In₂S₂Te (I4₁md, no. 109); PET-MAD-S 1.6 (machine-learned potential); K_0 19 GPa